According to PBEsol+SOC, cubic Pt2Au (space group Fd-3m) (remark: doubtful) has a density of states within about 0.2 eV of the Fermi energy of 0.566 states/eV per atom.
According to r2SCAN, orthorhombic Si2Se3S (space group Fmm2) (remark: doubtful: it relaxed to a cell whose proportions differ from the given one's by over 8%) has a ΔEf of 0.25 eV/atom.
According to PBEsol, rhombohedral cadmium monosulfide (space group R3m) has a calculated energy band gap of 1.05 eV. Measurements on CdS (P63mc) find a band gap of 2.4 eV (bulk).
At the r2SCAN level, pyrite-type magnesium dioxide shows a static dielectric constant of 6.3.
According to MGGAC, InGa2AlN2As2 (space group Pm) has a density of states within about 0.2 eV of the Fermi energy of 0.104 states/eV per atom.
At the LDA level, trigonal LiPd2Au9 (space group P-3m1) shows a density of states within about 0.4 eV of the Fermi energy of 0.337 states/eV per atom.
According to PBEsol, BaB2PbO6 (space group R-3) (+2% biaxial strain in the (10-10) plane) has a softest optical mode frequency at q = 0 (negative if unstable) of 71.48 cm⁻¹, a ⟨ε∞⟩ of 3.992 and a mean long-wavelength refractive index of 1.998.
According to HISS, tetragonal RhPtCu4 (space group P4/mmm) has a density of states within about 0.2 eV of the Fermi energy of 0.395 states/eV per atom.